Within r2SCAN+rVV10, rhombohedral ordered K0.5Na0.5Br (R-3m) is found to have an electron density-of-states effective mass of 0.36 m_e, a 300 K effective density of conduction-band states NC of 5.3e+18 cm⁻³, an energy separation between the two lowest conduction bands of 1.84 eV, a mh* of 3.1 m_e, a valence-band density-of-states effective mass of 5.2 m_e and an effective density of states for holes at T = 300 K of 3e+20 cm⁻³. monoclinic C4H14Na2O9S4 (Pc) was studied in r2SCAN+rVV10, where its electron density-of-states effective mass equals 13 m_e, its 300 K effective density of conduction-band states NC equals 1.2e+21 cm⁻³, its energy separation between the two lowest conduction bands equals 0.00 eV, its mh* equals 20 m_e, its valence-band density-of-states effective mass equals 16 m_e and its effective density of states for holes at T = 300 K equals 1.7e+21 cm⁻³. Within r2SCAN+rVV10, rhombohedral KAcSeS (R3m) is found to have an electron density-of-states effective mass of 1.4 m_e, a 300 K effective density of conduction-band states NC of 4.2e+19 cm⁻³, an energy separation between the two lowest conduction bands of 1.98 eV, a mh* of 1.7 m_e, a valence-band density-of-states effective mass of 2.7 m_e and an effective density of states for holes at T = 300 K of 1.1e+20 cm⁻³. Within r2SCAN+U, rhombohedral CsCeIn2I6 (R3) is found to have an electron density-of-states effective mass of 29 m_e, a 300 K effective density of conduction-band states NC of 3.9e+21 cm⁻³, an energy offset of the next same-spin conduction band of 0.00 eV, a separation between the spin-up and spin-down conduction band minima of 0.89 eV, a mh* of 0.74 m_e and a valence-band density-of-states effective mass of 0.63 m_e. SrTi(AsO4)2 (P-3) was studied in r2SCAN meta-GGA, where its electron density-of-states effective mass equals 6.6 m_e, its 300 K effective density of conduction-band states NC equals 4.3e+20 cm⁻³, its energy separation between the two lowest conduction bands equals 0.24 eV, its mh* equals 2.8 m_e, its valence-band density-of-states effective mass equals 4.1 m_e and its effective density of states for holes at T = 300 K equals 2.1e+20 cm⁻³. Within r2SCAN+U, monoclinic Na2CrF4 (P21/c) is found to have an electron density-of-states effective mass of 0.65 m_e, a 300 K effective density of conduction-band states NC of 1.3e+19 cm⁻³, an energy offset of the next same-spin conduction band of 0.03 eV, a separation between the spin-up and spin-down conduction band minima of 0.02 eV, a mh* of 14 m_e and a valence-band density-of-states effective mass of 9.1 m_e. monoclinic Ba2(CN2)BrCl (Cm) was studied in r2SCAN+rVV10, where its electron density-of-states effective mass equals 0.56 m_e, its 300 K effective density of conduction-band states NC equals 1.1e+19 cm⁻³, its energy separation between the two lowest conduction bands equals 0.51 eV, its mh* equals 11 m_e, its valence-band density-of-states effective mass equals 21 m_e and its effective density of states for holes at T = 300 K equals 2.4e+21 cm⁻³. Within r2SCAN+rVV10, tetragonal RaHCl (P4/nmm) is found to have an electron density-of-states effective mass of 0.53 m_e, a 300 K effective density of conduction-band states NC of 9.6e+18 cm⁻³, an energy separation between the two lowest conduction bands of 0.59 eV, a mh* of 1.9 m_e, a valence-band density-of-states effective mass of 7.1 m_e and an effective density of states for holes at T = 300 K of 4.7e+20 cm⁻³. C15H10N2O (P-1) was studied in r2SCAN+rVV10, where its electron density-of-states effective mass equals 8.6 m_e, its 300 K effective density of conduction-band states NC equals 6.3e+20 cm⁻³, its energy separation between the two lowest conduction bands equals 0.08 eV, its mh* equals 10 m_e, its valence-band density-of-states effective mass equals 7.7 m_e and its effective density of states for holes at T = 300 K equals 5.3e+20 cm⁻³. Within r2SCAN meta-GGA, orthorhombic K3Sb(NO3)3F3 (Cmc21) is found to have an electron density-of-states effective mass of 14 m_e, a 300 K effective density of conduction-band states NC of 1.4e+21 cm⁻³, an energy separation between the two lowest conduction bands of 0.00 eV, a valence-band density-of-states effective mass of 32 m_e, an effective density of states for holes at T = 300 K of 4.4e+21 cm⁻³ and an energy separation ΔE to the next valence band of 0.00 eV. Within r2SCAN meta-GGA, trigonal LaCrPoO6 (P-31c) is found to have an electron density-of-states effective mass of 5.5 m_e, a 300 K effective density of conduction-band states NC of 3.2e+20 cm⁻³, an energy offset of the next same-spin conduction band of 0.00 eV, a mh* of 4.8 m_e, a valence-band density-of-states effective mass of 6.0 m_e and an effective density of states for holes at T = 300 K of 3.7e+20 cm⁻³. Within r2SCAN+rVV10, orthorhombic Ag2InSbS4 (Pmn21) is found to have an electron density-of-states effective mass of 0.68 m_e, a 300 K effective density of conduction-band states NC of 1.4e+19 cm⁻³, an energy separation between the two lowest conduction bands of 0.00 eV, a mh* of 0.89 m_e, a valence-band density-of-states effective mass of 0.99 m_e and an effective density of states for holes at T = 300 K of 2.5e+19 cm⁻³. Mn(C3H6O)2(SCN)2 (P-1) was studied in r2SCAN+rVV10, where its electron density-of-states effective mass equals 8.0 m_e, its 300 K effective density of conduction-band states NC equals 5.6e+20 cm⁻³, its energy offset of the next same-spin conduction band equals 0.16 eV, its mh* equals 4.4 m_e, its valence-band density-of-states effective mass equals 8.1 m_e and its effective density of states for holes at T = 300 K equals 5.8e+20 cm⁻³. Within r2SCAN+rVV10, C11H13BrO2Se (Cc) is found to have an electron density-of-states effective mass of 5.6 m_e, a 300 K effective density of conduction-band states NC of 3.3e+20 cm⁻³, an energy separation between the two lowest conduction bands of 0.00 eV, a mh* of 6.4 m_e, a valence-band density-of-states effective mass of 5.4 m_e and an effective density of states for holes at T = 300 K of 3.2e+20 cm⁻³. trigonal Bi2O2S (P-3m1) was studied in r2SCAN meta-GGA, where its electron density-of-states effective mass equals 1.2 m_e, its 300 K effective density of conduction-band states NC equals 3.4e+19 cm⁻³, its energy separation between the two lowest conduction bands equals 1.98 eV, its mh* equals 1.1 m_e, its valence-band density-of-states effective mass equals 2.2 m_e and its effective density of states for holes at T = 300 K equals 8.2e+19 cm⁻³. Within r2SCAN meta-GGA, orthorhombic InAm2SbO7 (Imma) is found to have an electron density-of-states effective mass of 6.8 m_e, a 300 K effective density of conduction-band states NC of 4.5e+20 cm⁻³, an energy offset of the next same-spin conduction band of 0.09 eV, a separation between the spin-up and spin-down conduction band minima of 0.65 eV, a mh* of 2.7 m_e and a valence-band density-of-states effective mass of 2.2 m_e.